Computed values

We ran r²SCAN+U on trigonal LiSrFeF6 (P-31c, #163) and found that its ΔEf is -3.31 eV atom⁻¹.

When Ca2H(BH4)3 (C2) is calculated with r2SCAN, the ΔEf is -0.39 eV atom⁻¹.

When tetragonal Li3BeF5 (P4/nmm, #129) is calculated with r2SCAN, the ΔEf is -3.27 eV atom⁻¹.

We ran PBE on cubic KMoO3 (Pm-3m, #221) and found that its ΔEf is -2.03 eV atom⁻¹.

When cubic K2PbCl6 (Fm-3m, #225) is calculated with r²SCAN+rVV10, the ΔEf is -1.58 eV atom⁻¹.

We ran r2SCAN on monoclinic Tm2SeS2 (C2, #5) and found that its ΔEf is -2.30 eV atom⁻¹.

When CsSrI3 (Cmcm) is calculated with r2SCAN, the ΔEf is -1.92 eV atom⁻¹.

When monoclinic Ni5O6 (Cm, #8) is calculated with r²SCAN+U, the ΔEf is -0.97 eV atom⁻¹.

When cubic RuSi2 (Fm-3m, #225) is calculated with r2SCAN, the ΔEf is -0.23 eV atom⁻¹. When RuSi2 (phase not stated) is measured, the formation enthalpy is -16 kcal/mol (298 K).

When hexagonal MgPtAu4 (P-6, #174) is calculated with r2SCAN, the ΔEf is -0.26 eV atom⁻¹.

When orthorhombic Mn2O3 (Immm, #71) is calculated with r²SCAN+U, the ΔEf is -1.92 eV atom⁻¹. When Mn2O3 (phase not stated) is measured, the formation enthalpy is -959 kJ/mol (298 K).

When orthorhombic RbAlTi3O8 (Amm2, #38) is calculated with r2SCAN, the ΔEf is -3.18 eV atom⁻¹.